Calculated properties

formula, system, method, remark, (+2/+1) charge transition level above the VBM of 4H-SiC [eV], (+1/0) charge transition level above the VBM of 4H-SiC [eV], (0/-1) charge transition level above the VBM of 4H-SiC [eV], (-1/-2) charge transition level above the VBM of 4H-SiC [eV]
C vacancy (V_C) near the interface of SiO2 with the polar basal faces of 4H-SiC, "in 4H-SiC, 6.4 Å from Si-face SiO2/4H-SiC(0001) interface 1, site coordinated by 4 Si", TASK, one site in one model; the same calculation in HSE06 missed its lab check, 1.29, 1.38, 2.44, 2.39